Calculated properties

r²SCAN+rVV10 predicts that the reaction O-H* + Si2Cl6 → O-SiCl3* + SiHCl3 (first ligand exchange; SiCl3 = trichlorosilyl) on OH-terminated α-cristobalite SiO$_{2}$(101) with 4.9 OH nm⁻² as single silanols (1.63 nm² cell) (remark: this method missed its lab check on barriers; a higher saddle may lie on the way) has an activation energy E$_{a}$ measured from the adsorbed state of 1.57 eV, an energy of the activated complex with the isolated reactants taken as zero of 0.94 eV, a backward activation energy from the adsorbed product complex of 2.62 eV and an overall barrier E$_{b}$ (biggest climb from any state to a downstream state, up to and including desorption) of 1.57 eV.